DFT results

Crystal & Space group & System & Theory & Remark & γ_surf [J m-2] \\
\hline
Sc3PtGa5 & P-62m & (10-10) surface, 17.2 Å film & PET-OMat-S (machine-learned potential) & - & 1.3 \\
Mg2Hf2Pt3 & R-3m & (10-11) surface, 11.7 Å film & r²SCAN+D3(BJ)-ATM & - & 2.0 \\
RbCdIrCl6 & P312 & (11-20) surface, 13.0 Å film & HSE06 & - & 0.3 \\
Ca4BiTe2I & I4/mmm & (100) surface, 15.8 Å film & PET-MAD-S 1.6 (machine-learned potential) & - & 0.3 \\
(100) Co3NiSiGe surface & Pmn2_1 & thickness t = 7.4 Å & PBEsol & - & 2.4 \\
(010) Pb3SnSe4 surface & C2/m & thickness t = 10.7 Å & r²SCAN+rVV10 & - & 0.6 \\
Ca2MgPAs & Cmc21 & (100) surface, 8.4 Å film & r2SCAN & - & 1.1 \\
AgNiO2 & C2/c & (001) surface, 9.9 Å film & HSE06 & doubtful: it includes the strain energy of another functional's geometry & 0.4 \\
(0001) TiZn3 surface & P6_3/mmc & thickness t = 10.7 Å & vdW-DF-C09 & - & 2.1 \\
(010) IrPdSi2 surface & Pmc2_1 & thickness t = 12.1 Å & vdW-DF & doubtful: it includes the strain energy of another functional's geometry & 1.6 \\
(001) Pb3Sn2SeTe4 surface & I4/mmm & thickness t = 15.8 Å & r²SCAN+rVV10 & doubtful: it includes the strain energy of another functional's geometry & 0.4 \\
(010) SrPt2As2 surface & P2_1/c & thickness t = 6.7 Å & r2SCAN & - & 0.7 \\
(001) Fe13Si2 surface & C2/m & thickness t = 14.0 Å & SevenNet-l3i5 (machine-learned potential) & - & 2.8 \\
(101) Ag2Cu3 surface & P4/nmm & thickness t = 11.3 Å & PBEsol & - & 1.5 \\
(110) In5S7 surface & C2/m & thickness t = 10.8 Å & HSE06 & doubtful: it includes the strain energy of another functional's geometry & 0.3 \\
(100) CaPtGeSi2 surface & I4mm & thickness t = 6.4 Å & r²SCAN+SOC & - & 1.0 \\
(111) RhPt3 surface & Pm-3m & thickness t = 9.0 Å & PET-MAD-S 1.6 (machine-learned potential) & - & 1.8 \\
(10-11) VSn surface & P6/mmm & thickness t = 7.6 Å & PBEsol & - & 1.8 \\
Cs2LiCrBr6 & P-3m1 & (10-10) surface, 19.3 Å film & r2SCAN & - & 0.1 \\
Y2ScAu2 & P4/mbm & (101) surface, 11.8 Å film & HSE12 & doubtful: it includes the strain energy of another functional's geometry & 1.2 \\
NpS2 & P4/nmm & (001) surface, 22.4 Å film & PBEsol+SOC & - & 0.6 \\
(100) CaPtAl surface & P4/nmm & thickness t = 10.5 Å & r2SCAN & - & 1.1 \\
(110) Zr2Co2Sn surface & Cmmm & thickness t = 7.4 Å & LDA & - & 2.0 \\
SrNiCuSi & P-6m2 & (11-20) surface, 6.1 Å film & PET-OMat-S (machine-learned potential) & - & 1.0 \\